Calculated properties

Crystal; Functional; Remark; Hf-H bond length of the adsorbed species [Å]; Hf-N bond length of the adsorbed species [Å]
Hf(CH3)2(NH3)Cp2 adsorbed on Hf/N-terminated HfN(100); rev-vdW-DF2; an adsorbate's ring lies on the surface, and has nearly left its metal; 2.25; 2.55